Calculated properties

Q: What does PBEsol+DMFT give for ZrTiW2Si2 [P4mm]?
A: The computed band gap is 0.0 eV.

Task: estimate the rVV10 result for AgNCO [No. 11] (-1% isotropic strain within the (001) plane).
Answer: energy relative to the unstrained cell 0.240 meV/atom and mean in-plane stress, positive in tension -0.261 GPa

Q: What does r2SCAN give for SrCa$_{3}$Pb$_{6}$Ga$_{2}$ [No. 160] (remark: without LO-TO splitting)?
A: The top optical phonon is 152 cm⁻¹.

Q: What does rev-vdW-DF2 give for CsRbLi$_{2}$Hg$_{2}$Te$_{4}$ [No. 35]?
A: The volume is 36 Å³ per atom.